r2SCAN+rVV10 predicts that the reaction Si-N + CH3OH → Si-OCH3 + H-N of one molecule with one Si-N bond in hydrogenated amorphous silicon carbonitride (SiCN:H) with 39% H (modelled as Si36N22C28H54) (at one 1.72 Å bond picked as typical, with the attacked Si bonded to 2 N and 2 C, and the leaving N to 3 Si at angles of 113° and 121° to the bond) (remark: this method missed its lab check on reaction energies; the glass is a bond-switching model; the attacked bond doesn't fully break) has a reaction energy ΔE referenced to the isolated molecule and the bare glass, negative if favorable of 1.24 eV.